Q: What does r²SCAN give for the (210) surface of Mn2FeCo (space group F-43m)?
A: The work function is 4.08 eV.

Q: What does r²SCAN give for the (031) face of YPdGe (space group Imm2, no. 44) (remark: on the Y3Pd2Ge side of (031), next to Pd)?
A: The barrier to splitting adsorbed H2 in r2SCAN is 0.00 eV and the transition-state energy for splitting H2 in r2SCAN is -0.20 eV.